{"compound": "Cd2HgS2Se", "space_group": "Imm2", "method": "Stillinger-Weber (force field)", "lowest optical phonon at the zone centre (negative if imaginary) [cm⁻¹]": 77.45}
{"compound": "lithium bismuthate", "space_group": "C2/m", "method": "MACE-MPA-0 (machine-learned potential)", "lowest optical phonon at the zone centre (negative if imaginary) [cm⁻¹]": 85.05}
{"compound": "Ba2CdHgO4", "space_group": "P4/mmm", "method": "PET-OMat-S (machine-learned potential)", "lowest optical phonon at the zone centre (negative if imaginary) [cm⁻¹]": -63.42}
{"compound": "TiSiC2", "space_group": "P63mc", "method": "PET-OMat-S+D3(BJ) (machine-learned potential)", "lowest optical phonon at the zone centre (negative if imaginary) [cm⁻¹]": 95.48}
{"compound": "MnNiO4Pd2", "space_group": "C2/m", "method": "PET-OMat-S (machine-learned potential)", "lowest optical phonon at the zone centre (negative if imaginary) [cm⁻¹]": 111.3}
{"compound": "In2GaAlS6", "space_group": "Cm", "method": "MACE-MPA-0+D3(BJ) (machine-learned potential)", "lowest optical phonon at the zone centre (negative if imaginary) [cm⁻¹]": 45.01}
{"compound": "Mg2SiO4", "space_group": "P-3m1", "system": "+2% uniaxial strain along [0001], other dimensions held", "method": "rigid-ion Morse (force field)", "lowest optical phonon at the zone centre (negative if imaginary) [cm⁻¹]": 100.1}
{"compound": "Nb2O6PbTa", "space_group": "Amm2", "method": "MACE-MPA-0 (machine-learned potential)", "lowest optical phonon at the zone centre (negative if imaginary) [cm⁻¹]": 33.05}
{"compound": "FeAu2Ni4", "space_group": "R-3m", "method": "MACE-MPA-0 (machine-learned potential)", "lowest optical phonon at the zone centre (negative if imaginary) [cm⁻¹]": 39.88}
{"compound": "C5NZr6", "space_group": "C2/m", "method": "PET-OMat-S (machine-learned potential)", "lowest optical phonon at the zone centre (negative if imaginary) [cm⁻¹]": 169.2}
{"compound": "CaO6SrTa2", "space_group": "P4/mmm", "method": "PBE", "lowest optical phonon at the zone centre (negative if imaginary) [cm⁻¹]": -79.10}
{"compound": "Zr2TiTaSi4", "space_group": "Pmm2", "method": "PET-OMat-S (machine-learned potential)", "lowest optical phonon at the zone centre (negative if imaginary) [cm⁻¹]": 44.50}
{"compound": "AlCuIn", "space_group": "F-43m", "system": "at the lattice parameters of AuInAl", "method": "SevenNet-0 (machine-learned potential)", "lowest optical phonon at the zone centre (negative if imaginary) [cm⁻¹]": 115.6}
{"compound": "ordered Hf0.5Zr0.5N", "space_group": "P-6m2", "system": "-2.4% isotropic strain within the (0001) plane", "method": "PET-MAD-S 1.6 (machine-learned potential)", "lowest optical phonon at the zone centre (negative if imaginary) [cm⁻¹]": 167.2}
{"compound": "ZrN", "space_group": "P63/mmc", "method": "WC", "lowest optical phonon at the zone centre (negative if imaginary) [cm⁻¹]": 179.8}
{"compound": "In2LaSn", "space_group": "P4/mmm", "method": "PBE", "lowest optical phonon at the zone centre (negative if imaginary) [cm⁻¹]": 47.90}
{"compound": "aluminum phosphide", "space_group": "Pa-3", "method": "PBEsol", "lowest optical phonon at the zone centre (negative if imaginary) [cm⁻¹]": 113.1}
{"compound": "CdMg2O8Sn5", "space_group": "Pm", "method": "MACE-MPA-0+D3(BJ) (machine-learned potential)", "lowest optical phonon at the zone centre (negative if imaginary) [cm⁻¹]": 13.80}
{"compound": "Ta7Nb", "space_group": "Im-3m", "method": "PBE", "lowest optical phonon at the zone centre (negative if imaginary) [cm⁻¹]": 87.01}
{"compound": "HgSSeZn", "space_group": "Pmm2", "method": "LDA", "lowest optical phonon at the zone centre (negative if imaginary) [cm⁻¹]": 34.93}
{"compound": "O8Si2SnZr", "space_group": "Pm", "method": "SevenNet-l3i5 (machine-learned potential)", "lowest optical phonon at the zone centre (negative if imaginary) [cm⁻¹]": -68.30}
{"compound": "O4TaV", "space_group": "R-3m", "system": "at the lattice parameters of LuTaO4", "method": "PET-OMat-S+D3(BJ) (machine-learned potential)", "lowest optical phonon at the zone centre (negative if imaginary) [cm⁻¹]": -62.98}
{"compound": "La2PbSnO6", "space_group": "P4/mmm", "method": "MACE-MPA-0 (machine-learned potential)", "lowest optical phonon at the zone centre (negative if imaginary) [cm⁻¹]": -243.8}
{"compound": "ordered GeS0.5Se0.5", "space_group": "Pmn21", "method": "LDA", "lowest optical phonon at the zone centre (negative if imaginary) [cm⁻¹]": 44.55}
{"compound": "CGeSn2", "space_group": "P-4m2", "method": "PBEsol", "lowest optical phonon at the zone centre (negative if imaginary) [cm⁻¹]": 68.15}
{"compound": "WMoO6", "space_group": "Fm-3m", "method": "PBEsol", "lowest optical phonon at the zone centre (negative if imaginary) [cm⁻¹]": -596.0}
{"compound": "N2ScY", "space_group": "P4/mmm", "method": "PBEsol", "lowest optical phonon at the zone centre (negative if imaginary) [cm⁻¹]": -147.4}
{"compound": "CdHgSSe", "space_group": "P3m1", "method": "LDA", "lowest optical phonon at the zone centre (negative if imaginary) [cm⁻¹]": 27.60}
{"compound": "Mg2FeH6", "space_group": "Fm-3m", "method": "PBEsol", "lowest optical phonon at the zone centre (negative if imaginary) [cm⁻¹]": 222.0}
{"compound": "Sn3N4", "space_group": "I-43d", "method": "PET-MAD-S 1.6 (machine-learned potential)", "lowest optical phonon at the zone centre (negative if imaginary) [cm⁻¹]": 79.78}
{"compound": "MgZnO2", "space_group": "R3m", "system": "+1.5% biaxial strain in the (0001) plane, other dimensions held", "method": "MACE-MPA-0 (machine-learned potential)", "lowest optical phonon at the zone centre (negative if imaginary) [cm⁻¹]": 119.2}
{"compound": "cubic perovskite potassium magnesium fluoride", "system": "+1% isotropic strain within the (110) plane", "method": "SevenNet-l3i5+D3(BJ) (machine-learned potential)", "lowest optical phonon at the zone centre (negative if imaginary) [cm⁻¹]": 139.3}